First-principles data

At the DFT (PBEsol) level, the (11-22) face of C40 NbSi2 shows a surface energy per unit area of 2.39 J/m².

At the a photodiode's simulation (drift-diffusion from r2SCAN and HSE06, with an input set by hand) level, CaMgAl4C4 (calcium magnesium aluminum carbide) (P-3m1) (wavelength: 405, thickness: 400, diameter: 20, bias: 0.8, gap: HSE06, bands: semilocal, shift: 0.2) (remark: with an input set by hand) shows a photodetector bandwidth of 21.33 GHz, a QE (λ = 405 nm) of 60 %, a η × f_3dB of 12.90 GHz and a J_sat of 7367.2 A/cm².

At the r2SCAN meta-GGA level, the (02-21) face of Y3NiRh2 intermetallic (P-3m1) (spin polarisation off) shows an E_vac − EF of 3.18 eV.

According to r2SCAN meta-GGA, Sr2ZrTi(BO3)4 (R-3) has a modulus of rigidity (G) of 51 GPa and an elastic modulus (E) of 133 GPa.

At the r2SCAN meta-GGA level, the (001) face of Ta3O6N (Cm) shows a surface energy per unit area of 0.79 J/m².

According to r2SCAN+rVV10, K2(NO3)(N3) (Pmc21) has a magnetic moment of 0.00 μB/atom.

According to r2SCAN meta-GGA, Fe5Ir3 intermetallic (Cmmm) has a ρ_calc of 13.46 g/cm^3, a ΔE vs. competing phases of 11 meV per atom, an atomisation energy per atom of 5.76 eV per atom and a Fermi-level density of states of 0.30 per eV per atom.

According to HSE06 hybrid DFT, Cd2Au2O7 (cadmium gold oxide) (Fd-3m) has a calculated lowest direct bandgap of 1.33 eV, a ρ_calc of 9.16 g/cm^3 and a ΔE vs. competing phases of 241 meV per atom.